DFT results

Formula & Symmetry & Functional & Result \\
\hline
Fr$_{2}$PuCl$_{6}$ & P$\bar{3}$m1, trigonal & r2SCAN+rVV10 & absolute local spin moment on Pu including SOC 3.66 μ_B; total spin moment (SOC included) 3.84 μB per formula unit \\
PbHgMn$_{2}$Cl$_{8}$ & P2/m, monoclinic & r2SCAN+U+rVV10 & absolute local spin moment on Mn including SOC 4.50 μ_B \\